revPBE+D3(BJ) run on InS, two-dimensional structure finished: electron affinity χ = 4.4 eV
LAK run on MoVS2Se2 (P3m1) (remark: doubtful: it includes the strain energy of another functional's geometry) finished: formation energy from the elements = -0.8 eV per atom
r2SCAN run on Cr2N6NbTi2V (P3m1), superlattice with a 1 + 1 repeat finished: density of states within about 0.4 eV of the Fermi energy = 0.448 states/eV per atom, spin polarization P close to the Fermi level = 26.26 %, maximum atom-resolved spin moment = 2.362 μ_B
LDA run on GaS, two-dimensional structure finished: electron affinity χ = 4.1 eV
LDA run on ordered Mo0.5W0.5GeSi (P4mm), superlattice with a 2 + 2 repeat finished: ρ = 9.575 g cm⁻³, mean nearest-neighbor separation = 2.609 angstrom, cell length a = 3.236 angstrom, unit-cell parameter c = 15.94 angstrom, average distance d_avg from W to the 10 nearest atoms = 2.646 angstrom, average distance d_avg from Mo to the 10 nearest atoms = 2.640 angstrom
PET-OMat-S (machine-learned potential) run on ordered Sn0.25Ge0.75Se (Pm) finished: formation energy from the elements = -0.3 eV per atom
HSE06+D3(BJ) run on BiSbSe3, two-dimensional structure, 180°-twisted bilayer, Se-on-Sb stacking finished: calculated minimum direct energy gap = 0.787 eV
LDA run on Ge2Ni2PdRuSi2 (Pm), superlattice with a 2 + 2 repeat finished: calculated electronic band gap = 0.0 eV